Computed values

Formula; Space group; System; Method; Remark; Binding energy of the complex (positive if association is favoured) [eV]
Ru; P63/mmc; Ti-Cl pair (Ti on Ru's site and Cl off-centre on a vacant Ru site), 96-site cell, d_pair = 3.50 Å, site-to-site distance 3.79 Å, 2 host neighbors in common, CN(Cl–Ru) = 3; r2SCAN meta-GGA; "this method missed its lab check on indium's pairs in Cu and Ag; may include binding to the vacancy beside Cl"; -0.055